With rev-vdW-DF2, we obtain for the band of the antisymmetric P-H stretch of PH2 bonded to Si (one mode per cell) at the reacting site after the step PH3(g) → PH2* + H* (at an adatom and the nearest rest atom (bare Si and bare Si)) on clean Si(111)-2×2 with adatoms (1.5 nm² cell) (remark: not checked against measurements; the product may have lower forms) a surface-normal component of the infrared intensity per cell of 0.0 km/mol. Calculations on a Zn atom (bonded to 4 O; 3.54 Å from the defect) at an O vacancy holding two H (charge 0; as two H on metals; the missing O was bonded to 2 In, 1 Ga and 1 Zn; nearest metals Zn at 2.0 Å, Ga at 2.4 Å, In at 2.5 Å, In at 2.5 Å and Ga at 3.3 Å) in low-density amorphous InGaZnO4 (4.75 g/cm³) with DFT (r2SCAN) (remark: such values missed their lab check; a learned potential made the glass) yield a nuclear quadrupole coupling constant C_Q of ⁶⁷Zn of 35.1 MHz and a quadrupolar asymmetry of 0.29. With ωB97M-V/C-PCM//B3LYP-D4, we obtain for the aqueous cleavage of the Si-O bond of Si(OH)3-OH by HF (1 further explicit water, etchant at 1 mol/L, associative path) (remark: this method missed its lab check) a Gibbs free energy barrier at 25 °C (largest rise from the reactants or any preceding minimum) of 86.9 kJ mol⁻¹ and a common logarithm of the transition-state theory (TST) rate per bond per second in 1 molar etchant at 25 °C of -2.4. With hybrid DFT (HSE06), we obtain for the H_i-O_i associate in β-trisilicon tetranitride (charge 0, spin 1/2, about C1 symmetry, nucleus: H with 1 O at 0.97 Å, part of the defect, 0.97 Å from the atom with the most spin) (remark: this charge is never the stable one) an isotropic ¹H HFCC a_iso of -45.1 MHz, an electron–nuclear dipolar coupling A_dip of ¹H (A∥ = A_iso + 2A_dip) of 32.0 MHz, an integrated spin magnetization in the atom's Voronoi volume of 0.020 electrons, a s-projected spin magnetization within the atom's PAW sphere of -0.011 electrons and a p-projected spin magnetization within the atom's PAW sphere of 0.006 electrons. Calculations on C_N in 2H-aluminium nitride (charge -1, no free-carrier scattering, 1e20 defects/cm³) with HSE06 (partly with r2SCAN force constants) + T-matrix and Boltzmann transport (remark: the same calculation in r2SCAN missed its lab check on dopants that give free carriers; the defect's scattering is probably a little low; the change in the bonds probably reaches beyond the atoms calculated) yield an in-plane (⊥ c) lattice thermal conductivity at 300 K of 309 W m-1 K-1 and a lattice thermal conductivity along the c axis at 300 K of 279 W m-1 K-1. Calculations on a single O vacancy in the near-interface region of an amorphous Al2O3/(-201)-oriented β-Ga2O3 structure (1.9 Å into the amorphous Al2O3 from interface 2, at a site bonded to 3 Al) with DFT (r2SCAN) (remark: one site in one model; one charge is only metastable; the same calculation in HSE06 missed its lab check) yield a (+1/0) defect level above E_V of β-Ga2O3 of 3.13 eV. Calculations on CH3 adsorbed on a bare RuAl(110) slab (coverage 1.00 per nm², intact) with vdW-DF2 yield a shortest C_ads–Ru_surf bond distance of 2.46 angstrom. With rev-vdW-DF2, we obtain for H_Cu in CuAl2(001) (θ phase, Al-terminated, site depth 3.5 Å) (H sits at the side of the vacancy, whose formation is included) (remark: this method missed its lab check on pure metals) a substitution energy (H taken from gaseous ½ H2, Cu returned to solid Cu) of 1.46 eV.